First-principles data

formula & symmetry & functional & V/N [Å^3/atom] \\
\hline
B2AsN & Cm & DFT-PBEsol & 9.3 \\
Ge$_3$O$_8$Si & #143 & MACE-MPA-0+D3(BJ) (machine-learned potential) & 17.3 \\